Computed values

Y$_{3}$Si$_{2}$O$_{8}$Cl (Pnma); DFT (r2SCAN); a-axis hole effective mass: 1.6 m_0; hole mass parallel to the c-axis: 3.1 m_0; hole effective mass along [010]: 32 m_0